Computed values

Crystal & Theory & Remark & Result \\
\hline
interface between PtSi and Ge(001) & r2SCAN with HSE06 band edges & - & electron barrier 0.627 eV; hole barrier 0.0255 eV \\
AuIn2(111)/1L-MoSe2 & r2SCAN+rVV10 with HSE06 band edges & this method failed a lab check: a barrier's change between two contacts, against spectra & electron barrier 0.639 eV; hole barrier 1.17 eV \\
Pt(111) on a PtCoO2(0001) substrate & r2SCAN+rVV10 & - & work of separation 5.30 J/m²; shortest distance across 2.78 Å; contact potential 0.537 eV \\
InP(110) on a BaSrTi2O6(110) [perovskite (100)] substrate & r2SCAN+rVV10 with HSE06 band edges & - & valence offset (film less substrate) 1.94 eV; conduction offset (film less substrate) 0.0167 eV \\
CaHf0.25Sn0.75O3/CaSnO3 grown on SrTiO3(001) & a dielectric-dependent hybrid+SOC & this method failed a lab check: barrier for electrons & electron barrier from the first layer into the second -0.784 eV \\
CuBS2(101) on a SrSe(100) substrate & r2SCAN+rVV10 & - & work of separation 0.965 J/m²; shortest distance across 2.34 Å; interface dipole 1.19 eV \\
BaSnO3(100) on a cubic CdSe(110) substrate & r2SCAN+rVV10 & - & work of separation 1.00 J/m²; shortest distance across 2.28 Å; interface dipole -1.10 eV \\
Ti3SiC2 on InGaAs2(001) & r2SCAN meta-GGA & - & interface energy -0.598 J/m² \\
Te(10-10) on a CaO2(001) substrate & r2SCAN+rVV10 with HSE06 band edges & - & valence offset (film less substrate) 1.93 eV; conduction offset (film less substrate) -2.77 eV \\
SrO(100) on a GaAs(100) substrate & r2SCAN+rVV10 & - & work of separation 0.828 J/m²; shortest distance across 1.93 Å; interface dipole -2.83 eV \\
ScNiSb(110) on an InP(110) substrate & r2SCAN+rVV10 with HSE06 band edges & - & valence offset (film less substrate) 1.45 eV; conduction offset (film less substrate) 0.424 eV \\
P213 CoSi(100) on P-4m2 InGaAs2(100) [zincblende (110)] & r2SCAN+rVV10 & - & shortest distance across 2.34 Å; interface dipole 0.0467 eV \\
ZrN(100) on a tetragonal BaTiO3(100) substrate & r2SCAN+rVV10 & this method failed a lab check: work of separation & work of separation 1.98 J/m² \\
LaCu2(10-11) on a Tl(10-11) substrate & r2SCAN+rVV10 & - & work of separation 1.53 J/m²; shortest distance across 2.64 Å; contact potential -0.655 eV \\
NiSi2(111) on a RbTmS2(10-14) substrate, lattice match 2 & r2SCAN+rVV10 & this method failed a lab check: work of separation & work of separation 0.621 J/m² \\
Im-3m Nb(100) on Fm-3m PbS(100) & r2SCAN+rVV10 & this method failed a lab check: work of separation & work of separation 2.56 J/m² \\